Computed values

Cu₁₁As (P3̄m1) / DFT (r2SCAN) / net moment: 0.00 μB per atom
HgBe₃Se₄ (I4̄2m) / r²SCAN+rVV10 / net moment: 0.00 μB per atom
CsNb3Ge5 (P6/mmm) / r²SCAN+rVV10 / net moment: 0.00 μB per atom
HfV₃OF₁₇ (Pc) / r²SCAN+U+rVV10 / net moment: 0.00 μB per atom
LiGaTi₂N₄ (I4̄) / hybrid DFT (HSE06) / net moment: 0.00 μB per atom
HoScReOs₃ (R3m) / DFT (r2SCAN) (remark: 4f moments left out) / net moment: 0.00 μB per atom
CaRh3Te6 (P-31m) / DFT (r2SCAN) / net moment: 0.00 μB per atom
Lu₂PaNpO₈ (I4̄m2) / hybrid DFT (HSE06) (remark: the magnetic order is undecided) / net moment: 0.17 μB per atom